Simulation summary

According to HSE06, Na₂MnSnI₆ (R3) has an E_form of -1.0 eV atom⁻¹. According to MS1, ordered SbSe₀.₅S₁.₅ (Cm) (remark: doubtful: it includes the strain energy of another functional's geometry) has an E_form of -0.2 eV atom⁻¹.